DFT results

| Crystal | Space group | Method | States at the Fermi level [per eV per atom] |
|---|---|---|---|
| Sc2Ru4Al3 | P-3m1 | DFT-r2SCAN | 0.44 |
| Ca3Mn2Ir2O12 | P1 | r²SCAN+U | 0.17 |
| Sr2PdGa3Ge4 | P-4m2 | DFT-r2SCAN | 0.29 |
| Sr3Pt8Au | R3m | DFT-r2SCAN | 0.65 |